First-principles data

Formula  System  Functional  Remark  Result
gaseous CF3C≡CH  name: 3,3,3-trifluoropropyne  CCSD(T)//ωB97X-D3(BJ)  -  ionization energy without geometry relaxation 12.25 eV; adiabatic ionization potential 11.86 eV
gaseous TaO2I  name: iododioxotantalum  r2SCAN-D4//ωB97X-D3(BJ)  not checked against measurements  ionization energy without geometry relaxation 9.81 eV; adiabatic ionization potential 9.67 eV; EA_adiab 2.79 eV
gaseous La(CF3)2  name: bis(trifluoromethyl)lanthanum  r2SCAN-D4//ωB97X-D3(BJ)  not checked against measurements; the neutral has a lower form  ionization energy without geometry relaxation 6.10 eV; adiabatic IP (cation undergoes rearrangement) 4.68 eV; EA_v 0.87 eV; AEA with rearrangement upon electron attachment 2.97 eV
gaseous GeCl2(OiPr)  name: dichloro(isopropoxo)germanium  r2SCAN-D4//ωB97X-D3(BJ)  not checked against measurements  ionization energy without geometry relaxation 8.80 eV; EA_v 2.27 eV; EA_adiab 3.37 eV; VDE of the anion 4.14 eV
gaseous ZrHCl3  name: trichlorohydridozirconium  ωB97M-V//ωB97X-D3(BJ)  not checked against measurements  ionization energy without geometry relaxation 11.57 eV; adiabatic IP (cation undergoes rearrangement) 9.84 eV; EA_v 1.05 eV; EA_adiab 1.54 eV; VDE of the anion 2.02 eV
gaseous SiMe(OH)3  name: trihydroxy(methyl)silane  PBE0-D3(BJ)//ωB97X-D3(BJ)  not checked against measurements  ionization energy without geometry relaxation 10.85 eV; adiabatic ionization potential 9.79 eV
gaseous GeH(GeH3)  name: (germyl)hydridogermanium  ωB97M-V//ωB97X-D3(BJ)  -  ionization energy without geometry relaxation 8.70 eV
gaseous CoO  name: cobalt monoxide  ωB97M-V//ωB97X-D3(BJ)  not checked against measurements  ionization energy without geometry relaxation 8.70 eV; adiabatic ionization potential 8.70 eV; EA_v 1.47 eV
gaseous V(OH)3  name: trihydroxovanadium  r2SCAN-D4//ωB97X-D3(BJ)  not checked against measurements  ionization energy without geometry relaxation 8.00 eV; adiabatic ionization potential 7.25 eV; EA_v 0.26 eV; EA_adiab 0.76 eV; VDE of the anion 1.39 eV
gaseous P(vinyl)  name: vinylphosphorus  r2SCAN-D4//ωB97X-D3(BJ)  not checked against measurements  ionization energy without geometry relaxation 9.39 eV; adiabatic IP (cation undergoes rearrangement) 8.76 eV; AEA with rearrangement upon electron attachment 0.93 eV; anion vertical detachment energy (after anion rearrangement) 1.09 eV
gaseous Te(SiH3)  name: (silyl)tellurium  r2SCAN-D4//ωB97X-D3(BJ)  not checked against measurements  ionization energy without geometry relaxation 8.67 eV; adiabatic ionization potential 8.53 eV; EA_v 2.24 eV; EA_adiab 2.36 eV; VDE of the anion 2.48 eV
gaseous SnCl2(thf)  name: dichloro(tetrahydrofuran)tin  PBE0-D3(BJ)//ωB97X-D3(BJ)  not checked against measurements  ionization energy without geometry relaxation 8.95 eV; adiabatic ionization potential 8.43 eV; adiabatic electron affinity EA_ad (anion fragments into a weakly bound complex) 1.11 eV; vertical detachment energy (VDE) of the anion as a loosely bound fragment complex 1.96 eV
gaseous InH2(NMe3)  name: dihydrido(trimethylamine)indium  B2GP-PLYP-D3(BJ)//ωB97X-D3(BJ)  not checked against measurements  ionization energy without geometry relaxation 6.33 eV; adiabatic ionization potential 5.34 eV; EA_v 0.26 eV; EA_adiab 0.82 eV; VDE of the anion 1.26 eV
gaseous Be(OH)  name: hydroxoberyllium  r2SCAN-D4//ωB97X-D3(BJ)  not checked against measurements  ionization energy without geometry relaxation 8.48 eV; adiabatic ionization potential 8.34 eV; EA_v 0.55 eV; EA_adiab 0.63 eV; VDE of the anion 0.71 eV
gaseous SiF2(OiPr)  name: difluoro(isopropoxo)silicon  ωB97M-V//ωB97X-D3(BJ)  not checked against measurements  ionization energy without geometry relaxation 9.06 eV; adiabatic ionization potential 7.45 eV; EA_v 1.26 eV; EA_adiab 2.20 eV; VDE of the anion 3.04 eV
gaseous Hf(SMe)4  name: tetrakis(methanethiolato)hafnium  B2GP-PLYP-D3(BJ)//ωB97X-D3(BJ)  not checked against measurements  ionization energy without geometry relaxation 8.67 eV; adiabatic ionization potential 8.16 eV; EA_v 0.30 eV; EA_adiab 0.91 eV; VDE of the anion 1.26 eV